Within DFT (r2SCAN), AuBiO₂ (#63) is found to have a net magnetic moment μ of 0.00 μB per atom.
Within DFT (r2SCAN), Co₂Lu₂P₂N (#12) is found to have a net magnetic moment μ of 0.33 μB per atom.
tapiolite-(Mn) (manganese tantalate) was studied in r²SCAN+U+rVV10, where its net magnetic moment μ equals 0.00 μB per atom.
MnCu₇La₈O₂₄ (#221) was studied in r²SCAN+U, where its net magnetic moment μ equals 0.05 μB per atom.
CuCeSi₂ (#63) was studied in DFT (r2SCAN), where its net magnetic moment μ equals 0.00 μB per atom.
Within DFT (r2SCAN), antiperovskite AlCe₃N (#221) (remark: the magnetic order is undecided) is found to have a net magnetic moment μ of 0.00 μB per atom.
GaHo₅S₄ (#87) was studied in DFT (r2SCAN) (remark: 4f moments left out), where its net magnetic moment μ equals 0.00 μB per atom.
AgZn₂O₄B (#14) was studied in hybrid DFT (HSE06), where its net magnetic moment μ equals 0.00 μB per atom.
ScTi2N3 (C2/m) was studied in DFT (r2SCAN), where its net magnetic moment μ equals 0.00 μB per atom.
Within DFT (r2SCAN), RhHfGe (#189) is found to have a net magnetic moment μ of 0.00 μB per atom.
rhombohedral lanthanum aluminum oxide was studied in DFT (r2SCAN), where its net magnetic moment μ equals 0.00 μB per atom.
Within r²SCAN+rVV10, B2 ScIr (Pm-3m) is found to have a net magnetic moment μ of 0.00 μB per atom.